Computed values

Q: What does r2SCAN+D3(BJ) give for an antimony-for-sulfur substitution in a sheet of indium sulfide (InS) (dopant: Sb, 25%) (remark: doubtful)?
A: The work function is 6.4 eV.

Q: What does LDA give for a film, in (100) orientation, of Ru-Ni compound RuNi (slab thickness ca. 8 Å, Miller indices {111} referred to the underlying cubic lattice)?
A: The work function is 5.4 eV.

Task: estimate the GGA-PBE result for the (100) face of orthorhombic NiGe in Pnma (10.6 Å thin film).
Answer: work function 4.6 eV

In the lab, Cr (bcc, Im-3m) shows a work function of 4.6 eV.
Task: estimate the GGA-PBEsol result for the (111) surface of Cr in Im-3m (7.3 Å film).
Answer: work function 4.3 eV